DFT results

[ωB97M-V//ωB97X-D3(BJ)] O-loss channel forming AsF2⁻ in DEA to gaseous AsOF2 (remark: not checked against measurements): thermochemical threshold energy at 0 K = 2.17 eV
[RPBE//rev-vdW-DF2] an adlayer of CH3O on Si-terminated C49-TiSi2(021) (axes a < c < b), 1.36 nm² cell (remark: not checked against measurements; the surface itself rearranges; at best metastable in rev-vdW-DF2): mean formation energy per adsorbate (11.8 per nm², against CH4(g), H2O(g) and H2(g)) = 1.40 eV
[r2SCAN-D4//ωB97X-D3(BJ)] product-side complex in the gas-phase protolytic ligand exchange HfF4 + HI → HfF3I + HF, singlet state (remark: not checked against measurements): enthalpy at 298 K relative to the separated reactants = -0.7 kJ/mol
[r2SCAN+rVV10 with HSE06 band edges] tungstenite (tungsten disulfide) (P6_3/mmc, hexagonal), interstitial Zn (Zn_i), best-case growth conditions for incorporation, μ_Zn = -0.58 eV with the elemental standard state as zero (remark: a lower state may be missing; not checked against measurements): formation energy with Fermi level at valence band top (charge +2) = 1.23 eV, formation energy with Fermi level at valence band top (charge +1) = 1.74 eV, formation energy with Fermi level at valence band top (charge 0) = 2.61 eV, formation energy with Fermi level in mid gap = 2.53 eV